Computed values

a-Ga-Zn-O (cation ratio Ga:Zn = 1:2), O atom (bonded to 2 Ga and 1 Zn; 2.82 Å from the defect) at an O vacancy (charge 0; the missing O was bonded to 1 Ga and 3 Zn; nearest metals Ga at 1.4 Å, Zn at 1.6 Å, Zn at 2.2 Å, Zn at 2.3 Å and Zn at 3.2 Å) by DFT-r2SCAN (remark: not checked against measurements; a learned potential made the glass; with the core hole its sign may differ) => initial-state O 1s core-level binding energy shift relative to the O average in the defect-free film 0.02 eV, ΔEB(O 1s, initial state) with respect to the same site in the defect-free cell -0.16 eV
non-crystalline In–Ga–Zn oxide with [In]:[Ga]:[Zn] = 4:1:1, O atom (neighbours In at 2.10 Å (which has 6 O), In at 2.22 Å (6 O), In at 2.24 Å (6 O), In at 2.30 Å (5 O); 2.74 Å from the defect) at an O vacancy holding one H (charge -1; as H on metal; the missing O was bonded to 4 In; nearest metals In at 1.9 Å, In at 1.9 Å, In at 2.2 Å, In at 2.7 Å and In at 3.9 Å) by DFT-r2SCAN (remark: not checked against measurements; a learned potential made the glass; it may ionize in a larger cell; metals trap two of the electrons, and in HSE06 such forms are almost never as stable as charge +1; without the cell's charged background, about 0.2 eV higher per unit of positive charge; with the core hole its sign may differ) => initial-state O 1s core-level binding energy shift relative to the O average in the defect-free film -0.11 eV, ΔEB(O 1s, initial state) with respect to the same site in the defect-free cell -0.32 eV
amorphous Ga2O3, O atom (bonded to 3 Ga; 2.66 Å from the defect) at an O vacancy with one H 2.1 Å away (charge -1; as H on metal; the missing O was bonded to 3 Ga; the metals nearest to the vacant site are Ga at 1.4 Å, Ga at 1.6 Å, Ga at 2.2 Å, Ga at 3.2 Å and Ga at 3.6 Å) by DFT-r2SCAN (remark: not checked against measurements; a learned potential made the glass; metals trap two of the electrons; without the cell's charged background, about 0.2 eV higher per unit of positive charge; with the core hole its sign may differ) => initial-state O 1s core-level binding energy shift relative to the O average in the defect-free film 0.29 eV, ΔEB(O 1s, initial state) with respect to the same site in the defect-free cell -0.18 eV
a-In-Zn-O (cation ratio In:Zn = 1:2), O atom (bonded to 2 In and 2 Zn; 3.66 Å from the defect) at an O vacancy (charge +2; the missing O was bonded to 2 In and 2 Zn; nearest metals Zn at 1.9 Å, In at 1.9 Å, Zn at 2.0 Å, In at 2.5 Å and Zn at 3.0 Å) by DFT-r2SCAN (remark: not checked against measurements; a learned potential made the glass; without the cell's charged background, about 0.2 eV higher per unit of positive charge; with the core hole its sign may differ) => initial-state O 1s core-level binding energy shift relative to the O average in the defect-free film 0.71 eV, ΔEB(O 1s, initial state) with respect to the same site in the defect-free cell 0.32 eV
a-In-Ga-O (cation ratio In:Ga = 1:1), O atom (of a hydroxyl; neighbours Ga at 1.92 Å (which has 4 O), Ga at 1.98 Å (4 O); H at 0.977 Å; 0.98 Å from the defect) at interstitial H (charge +1; as a hydroxyl; nearest metals Ga at 2.4 Å, Ga at 2.5 Å, Ga at 2.5 Å, Ga at 2.6 Å and In at 3.2 Å) by DFT-r2SCAN (remark: not checked against measurements; a learned potential made the glass; without the cell's charged background, about 0.2 eV higher per unit of positive charge; with the core hole its sign may differ) => initial-state O 1s core-level binding energy shift relative to the O average in the defect-free film 1.05 eV, ΔEB(O 1s, initial state) with respect to the same site in the defect-free cell 0.86 eV
a-In-Zn-O (cation ratio In:Zn = 2:1), O atom (bonded to 3 In; 3.14 Å from the defect) at interstitial H (charge +1; as a hydroxyl; nearest metals Zn at 2.3 Å, Zn at 2.4 Å, In at 2.7 Å, Zn at 2.9 Å and In at 2.9 Å) by DFT-r2SCAN (remark: not checked against measurements; a learned potential made the glass; without the cell's charged background, about 0.2 eV higher per unit of positive charge; with the core hole its sign may differ) => initial-state O 1s core-level binding energy shift relative to the O average in the defect-free film -0.24 eV, ΔEB(O 1s, initial state) with respect to the same site in the defect-free cell 0.16 eV
a-Ga-Zn-O (cation ratio Ga:Zn = 2:1), O atom (bonded to 2 Ga and 1 Zn; 2.99 Å from the defect) at an O vacancy (charge 0; the missing O was bonded to 3 Ga; nearest metals Ga at 1.5 Å, Ga at 1.9 Å, Ga at 2.2 Å, Ga at 3.1 Å and Zn at 3.4 Å) by DFT-r2SCAN (remark: not checked against measurements; a learned potential made the glass; includes a lasting rearrangement of the glass; with the core hole its sign may differ) => initial-state O 1s core-level binding energy shift relative to the O average in the defect-free film 0.01 eV, ΔEB(O 1s, initial state) with respect to the same site in the defect-free cell -0.04 eV
InGaZnO4 (amorphous, low density, 4.75 g/cm³), O atom (bonded to 2 In and 2 Zn; 2.86 Å from the defect) at an O vacancy holding two H (charge 0; as two H on metals; the missing O was bonded to 1 In and 3 Zn; nearest metals Zn at 1.8 Å, In at 1.9 Å, Zn at 2.0 Å, Zn at 3.2 Å and Zn at 3.2 Å) by DFT-r2SCAN (remark: not checked against measurements; a learned potential made the glass; includes a lasting rearrangement of the glass; with the core hole its sign may differ) => initial-state O 1s core-level binding energy shift relative to the O average in the defect-free film 0.26 eV, ΔEB(O 1s, initial state) with respect to the same site in the defect-free cell 0.16 eV
amorphous In-Zn oxide (In:Zn = 1:5), O atom (bonded to 4 Zn; 2.91 Å from the defect) at interstitial H (charge +1; as a hydroxyl; nearest metals Zn at 2.3 Å, Zn at 2.3 Å, Zn at 2.6 Å, Zn at 2.6 Å and Zn at 2.7 Å) by DFT-r2SCAN (remark: not checked against measurements; a learned potential made the glass; without the cell's charged background, about 0.2 eV higher per unit of positive charge; with the core hole its sign may differ) => initial-state O 1s core-level binding energy shift relative to the O average in the defect-free film 0.18 eV, ΔEB(O 1s, initial state) with respect to the same site in the defect-free cell 0.00 eV
amorphous In-Ga-Zn oxide (In:Ga:Zn = 3:1:1), O atom (bonded to 2 In and 2 Zn; 1.64 Å from the defect) at an O vacancy holding two H (charge +2; as one H on metal and a hydroxyl; the missing O was bonded to 3 In and 1 Zn; nearest metals In at 2.1 Å, In at 2.2 Å, Zn at 2.7 Å, In at 2.7 Å and Zn at 2.9 Å) by DFT-r2SCAN (remark: not checked against measurements; a learned potential made the glass; without the cell's charged background, about 0.2 eV higher per unit of positive charge; with the core hole its sign may differ) => initial-state O 1s core-level binding energy shift relative to the O average in the defect-free film 0.31 eV, ΔEB(O 1s, initial state) with respect to the same site in the defect-free cell 0.39 eV
a-In-Zn-O (cation ratio In:Zn = 1:3), O atom (bonded to 1 In and 3 Zn; 3.91 Å from the defect) at interstitial H (charge -1; as H on metal; nearest metals Zn at 1.5 Å, Zn at 1.8 Å, Zn at 2.1 Å, Zn at 2.7 Å and Zn at 3.1 Å) by DFT-r2SCAN (remark: not checked against measurements; a learned potential made the glass; usually not the lowest form at this charge; without the cell's charged background, about 0.2 eV higher per unit of positive charge; with the core hole its sign may differ) => initial-state O 1s core-level binding energy shift relative to the O average in the defect-free film 0.13 eV, ΔEB(O 1s, initial state) with respect to the same site in the defect-free cell 0.01 eV
amorphous In-Ga-Zn oxide (In:Ga:Zn = 2:1:3), O atom (bonded to 1 In, 1 Ga and 2 Zn; 2.41 Å from the defect) at an O vacancy holding one H (charge -1; as H on metal; the missing O was bonded to 2 In, 1 Ga and 1 Zn; nearest metals In at 1.8 Å, In at 2.2 Å, Ga at 2.4 Å, Zn at 2.8 Å and Zn at 3.4 Å) by DFT-r2SCAN (remark: not checked against measurements; a learned potential made the glass; it may ionize in a larger cell; metals trap two of the electrons, and in HSE06 such forms are almost never as stable as charge +1; includes a lasting rearrangement of the glass; without the cell's charged background, about 0.2 eV higher per unit of positive charge; with the core hole its sign may differ) => initial-state O 1s core-level binding energy shift relative to the O average in the defect-free film 0.51 eV, ΔEB(O 1s, initial state) with respect to the same site in the defect-free cell 0.40 eV
amorphous In-Ga oxide (In:Ga = 1:2), O atom (bonded to 2 In and 1 Ga; 3.84 Å from the defect) at an O vacancy (charge 0; the missing O was bonded to 2 Ga; nearest metals Ga at 1.6 Å, Ga at 1.7 Å, Ga at 2.6 Å, In at 3.3 Å and In at 3.5 Å) by DFT-r2SCAN (remark: not checked against measurements; a learned potential made the glass; with the core hole its sign may differ) => initial-state O 1s core-level binding energy shift relative to the O average in the defect-free film -0.18 eV, ΔEB(O 1s, initial state) with respect to the same site in the defect-free cell -0.02 eV
non-crystalline In–Ga–Zn oxide with [In]:[Ga]:[Zn] = 3:2:1, O atom (bonded to 3 In and 1 Zn; to 3 In and 2 Zn without the defect; 2.22 Å from the defect) at an O vacancy holding one H (charge -1; as H on metal; the missing O was bonded to 2 In, 1 Ga and 1 Zn; nearest metals Ga at 1.9 Å, Zn at 2.1 Å, In at 2.2 Å, In at 2.4 Å and In at 3.6 Å) by DFT-r2SCAN (remark: not checked against measurements; a learned potential made the glass; it may ionize in a larger cell; metals trap two of the electrons, and in HSE06 such forms are almost never as stable as charge +1; without the cell's charged background, about 0.2 eV higher per unit of positive charge; with the core hole its sign may differ) => initial-state O 1s core-level binding energy shift relative to the O average in the defect-free film 0.10 eV, ΔEB(O 1s, initial state) with respect to the same site in the defect-free cell 0.53 eV
a-In-Ga-O (cation ratio In:Ga = 2:1), O atom (bonded to 3 Ga; to 1 In and 2 Ga without the defect; 2.16 Å from the defect) at an O vacancy (charge 0; the missing O was bonded to 2 In and 2 Ga; nearest metals In at 1.8 Å, Ga at 1.8 Å, In at 2.1 Å, Ga at 2.3 Å and Ga at 3.7 Å) by DFT-r2SCAN (remark: not checked against measurements; a learned potential made the glass; with the core hole its sign may differ) => initial-state O 1s core-level binding energy shift relative to the O average in the defect-free film 0.16 eV, ΔEB(O 1s, initial state) with respect to the same site in the defect-free cell 0.04 eV
non-crystalline In–Ga–Zn oxide with [In]:[Ga]:[Zn] = 5:1:6, O atom (bonded to 2 In and 2 Zn; 3.99 Å from the defect) at interstitial H (charge +1; as a hydroxyl; nearest metals Ga at 2.6 Å, In at 2.7 Å, In at 2.8 Å, In at 2.9 Å and Zn at 3.3 Å) by DFT-r2SCAN (remark: not checked against measurements; a learned potential made the glass; without the cell's charged background, about 0.2 eV higher per unit of positive charge; with the core hole its sign may differ) => initial-state O 1s core-level binding energy shift relative to the O average in the defect-free film -0.02 eV, ΔEB(O 1s, initial state) with respect to the same site in the defect-free cell 0.15 eV